[DFT-r2SCAN] zinc interstitial close to the amorphous Al₂O₃/amorphous InGa₃Zn₂O₈ interface, 0.7 Å into the amorphous InGa3Zn2O8 from interface 2, bonded to 4 O at charge +2 (remark: one site in one model; shallow levels aren't counted; includes a wider rearrangement of the stack): Fermi-level-independent charge state in the band gap of amorphous InGa₃Zn₂O₈ = 2 e